Simulation summary

Formula, Functional, Remark, Result
IrNb gate on alumina, r²SCAN with HSE06 band edges, a learned potential made the glass; doubtful, hole injection barrier 4.282 eV
"crystalline gold gate on zirconia, with 2 interfacial O atoms per nm²", r²SCAN with HSE06 band edges, a learned potential made the glass; doubtful, hole injection barrier 2.204 eV
1L bismuth oxybromide contacted by nickel disilicide (111), r²SCAN+rVV10 with HSE06 band edges, "this method failed a lab check: a barrier's change between two contacts, against spectra", hole injection barrier 3.287 eV
1L bismuth oxyiodide contacted by niobium(110), r²SCAN+rVV10 with HSE06 band edges, "the sheet didn't stay whole; this method failed a lab check: a barrier's change between two contacts, against spectra", hole injection barrier 2.71 eV
"crystalline Nb3TaN4 gate on zirconia, with 2 interfacial O atoms per nm²", r²SCAN with HSE06 band edges, a learned potential made the glass; doubtful, hole injection barrier 3.666 eV
Ti0.3Si0.7O2/gallium nitride interface, r²SCAN with hybrid band edges, a learned potential made the glass, valence band offset (semiconductor relative to the insulator) 2.416 eV
titanium dioxide/4H-SiC interface, r²SCAN with hybrid band edges, a learned potential made the glass, valence band offset (semiconductor relative to the insulator) 1.799 eV
amorphous Hf0.6Nb0.4O2.2 on 4H-SiC, r²SCAN with hybrid band edges, a learned potential made the glass, valence band offset (semiconductor relative to the insulator) 2.225 eV
crystalline Ag3Cd on amorphous HfO2 with 4.5 O/nm² between them, r²SCAN with HSE06 band edges, a learned potential made the glass; doubtful, hole injection barrier 2.708 eV
"crystalline NbZr gate on hafnium oxide, with 7 interfacial O atoms per nm²", r²SCAN with HSE06 band edges, a learned potential made the glass; doubtful, hole injection barrier 4.409 eV
"crystalline titanium trialuminide gate on hafnium silicate, with 7 interfacial O atoms per nm²", r²SCAN with HSE06 band edges, a learned potential made the glass; doubtful, hole injection barrier 5.005 eV
"crystalline HfTi gate on zirconia, with 4.5 interfacial O atoms per nm²", r²SCAN with HSE06 band edges, a learned potential made the glass; doubtful, hole injection barrier 4.40 eV